Calculated properties

rev-vdW-DF2 gives an ordered monolayer of the phosphonic acid C6H7O3P (R-PO(OH)2 → RPO3H* + ½ H2, R = phenyl) on bare Cu(100) (3.94 molecules per nm², 2 per cell) (remark: this kind of calculation missed its lab check; such tilts were far too large) an avg. tail tilt vs. surface normal of 16 °.

rev-vdW-DF2 predicts that an ordered monolayer of the thiol C7H8S (R-SH → RS* + ½ H2, R = benzyl) on bare W(110) (4.04 molecules per nm², 2 per cell) (remark: this kind of calculation missed its lab check; such tilts were far too large) has an avg. tail tilt vs. surface normal of 44 °.

rev-vdW-DF2 predicts that an ordered monolayer of the carboxylic acid C9H18O2 (R-COOH → RCOO* + H*, R = octyl, H* on a surface anion) on bare Cu2O(111) (4.84 molecules per nm², 3 per cell) (remark: this kind of calculation missed its lab check; such tilts were far too large; a non-stoichiometric surface may be more stable; not every molecule is bonded to the surface; protons moved, so the layer isn't quite the equation's product; includes a rearrangement of the surface) has an avg. tail tilt vs. surface normal of 37 °.

rev-vdW-DF2 gives an ordered monolayer of the sulfonic acid C4H10O3S (R-SO3H → RSO3* + H*, R = butyl, H* on a surface anion) on clean monoclinic HfO2(001) (grafting density 2.53 molecules/nm², 2 per simulation cell) (remark: this kind of calculation missed its lab check; such tilts were far too large; includes a rearrangement of the surface) an avg. tail tilt vs. surface normal of 51.5 °.

rev-vdW-DF2 gives an ordered monolayer of the alcohol C4H10O (R-OH → RO* + H*, R = butyl, H* on a surface anion) on clean (0001) facet of α-phase Al2O3 (grafting density 3.41 molecules/nm², 2 per simulation cell) (remark: this kind of calculation missed its lab check; such tilts were far too large; protons moved, so the layer isn't quite the equation's product; a surface atom has sunk, which raises the work function, and another form may be as low) an avg. tail tilt vs. surface normal of 70.5 °.

rev-vdW-DF2 gives an ordered monolayer of the sulfonic acid C18H38O3S (R-SO3H → RSO3* + H*, R = octadecyl, H* on a surface anion) on bare anatase TiO2(101) (3.45 molecules per nm², 2 per cell) (remark: this kind of calculation missed its lab check; such tilts were far too large) an avg. tail tilt vs. surface normal of 53 °.

rev-vdW-DF2 gives an ordered monolayer of the thiol C10H5F17S (R-SH → RS* + H*, R = 1H,1H,2H,2H-perfluorodecyl, H* on a surface anion) on clean monoclinic WO3(001) (grafting density 3.69 molecules/nm², 2 per simulation cell) (remark: this kind of calculation missed its lab check; such tilts were far too large; protons moved, so the layer isn't quite the equation's product) an avg. tail tilt vs. surface normal of 21 °.